DFT results

MACE-MPA-0+D3(BJ) (machine-learned potential) run on ordered WS1.25Se0.75 [Pm], Pm ordering, 35% unlike pairs finished: energy measured from that of the Pm ordering with an unlike-pair fraction of 45% = 0.319 meV per atom